DFT results

## Ga2S3 (R-3m), at a pressure of 4.5 GPa
r²SCAN+D3(BJ) results
dilatation ΔV/V: -7.793 %

## Ca3FeNb2O9 (P-3m1), at 12 GPa
PBEsol results
remark: doubtful: the cells may be in different spin or electronic states, so their differences needn't come from the stated change
dilatation ΔV/V: -10.60 %

## Sc4ZrFe5 (P4/mmm), at a pressure of 4 GPa
r²SCAN results
remark: doubtful: the run may have ended in a false, metastable or unconverged electronic or spin state
dilatation ΔV/V: -8.724 %

## La3TiAl2O9 (P-3m1), at 6 GPa
r²SCAN results
dilatation ΔV/V: -2.678 %

## MoMn3Pd12 (P4/mmm), at a pressure of 3 GPa
PBEsol results
dilatation ΔV/V: -1.473 %

## SnY4S7 (P-3m1), at a pressure of 1 GPa
r²SCAN+rVV10 results
dilatation ΔV/V: -2.575 %

## Ir3Al (I4/mcm), at 5 GPa
r²SCAN results
dilatation ΔV/V: -1.575 %

## WNb2S6 (P-6m2), at a pressure of 2 GPa
r²SCAN+D3(BJ) results
dilatation ΔV/V: -3.942 %

## W5Al2C3 (R-3m), at a pressure of 5 GPa
r²SCAN results
dilatation ΔV/V: -1.921 %

## BI3 (P63/m), at a pressure of 4 GPa
HSE06+D3 results
dilatation ΔV/V: -30.09 %

## FeNi5As (P4/mmm), at a pressure of 5 GPa
PBEsol results
dilatation ΔV/V: -2.397 %

## In3Al2BP6 (P3m1), at a pressure of 6 GPa
r²SCAN results
dilatation ΔV/V: -6.318 %

## V5W2Cr (I4/mmm), at 6 GPa
r²SCAN results
dilatation ΔV/V: -2.424 %

## MgCu2F12 (P-4m2), at a pressure of 0.5 GPa
r²SCAN+D3(BJ) results
dilatation ΔV/V: -1.533 %

## Ti5WRu4 (P4/mmm), at a pressure of 8 GPa
r²SCAN results
dilatation ΔV/V: -3.287 %

## NbMoW2Ru4Co8 (I4mm), at a pressure of 7.5 GPa
r²SCAN results
dilatation ΔV/V: -2.398 %

## rosiaite-type NiSb2O6 (P-31m), at 6 GPa
r²SCAN results
dilatation ΔV/V: -3.790 %

## TaPd6Zn (P4/mmm), at a pressure of 6 GPa
r²SCAN results
dilatation ΔV/V: -2.849 %

## 33R-SiC, at a pressure of 8 GPa
r²SCAN results
dilatation ΔV/V: -3.248 %

## InAl4PSb4 (I-4), at 0.5 GPa
HSE06 results
dilatation ΔV/V: -0.825 %

## CaMnAsH (P4/nmm), at a pressure of 5 GPa
PBEsol results
dilatation ΔV/V: -6.220 %

## Pd3Pt2Ni3 (R3m), at 4 GPa
PBEsol results
dilatation ΔV/V: -1.678 %

## Ta2GaC MAX phase, at a pressure of 4 GPa
r²SCAN results
dilatation ΔV/V: -1.814 %

## Ca2MnI6 (P-31m), at 2 GPa
rev-vdW-DF2 results
dilatation ΔV/V: -9.278 %